Simulation summary

free-standing (110) slab of tetragonal (P42/nmc) Hf₀.₅Zr₀.₅O₂ with 6 cation layers, indices in the a, b, c = 3.6, 3.6, 5.2 Å setting, Hf/Zr alternating plane by plane, after adsorption of 2 NH₃ per side per 26 Å² cell
functional: PBEsol on r2SCAN+rVV10 geometries
remark: not checked against measurements; it may have no barrier to the lower form; only metastable
surface formation energy (mean of both faces, relative to the crystal and free NH3 at 0 K): 0.79 J m-2
energy with respect to the bulk monoclinic (P21/c) phase and isolated NH₃ at 0 K: 323.2 meV per cation
ΔE per adsorbed NH₃ with respect to the clean film (negative when adsorption is favored): -0.875 eV

a free-standing (110) film of 10 cation layers cut from monoclinic (P21/c) ZrO2, bare
functional: LDA on r2SCAN+rVV10 geometries
remark: not checked against measurements
surface formation energy (mean of both faces): 1.57 J m-2
total energy relative to the bulk m-phase (P21/c): 376.6 meV per cation
absolute difference in E_vac between the top and bottom surfaces: 0.00 eV

freestanding anatase (I41/amd) TiO₂ (001) slab with 5 cation layers, bare surfaces
functional: HSE06 on r2SCAN+rVV10 geometries
remark: not checked against measurements
surface formation energy (mean of both faces): 1.09 J m-2
absolute difference in E_vac between the top and bottom surfaces: 0.00 eV

a free-standing (001) film of 3 cation layers cut from tetragonal (P42/nmc) HfO2, indexed on a 3.6 × 3.6 × 5.2 Å cell, bare, held to its symmetry
functional: r2SCAN+rVV10
remark: not checked against measurements; keeps its phase only while its symmetry is held
surface formation energy (mean of both faces): 1.72 J m-2
total energy relative to the bulk m-phase (P21/c): 1036.0 meV per cation
relative energy (vs. this slab's lowest-energy structure found): 14 meV per cation
absolute difference in E_vac between the top and bottom surfaces: 0.00 eV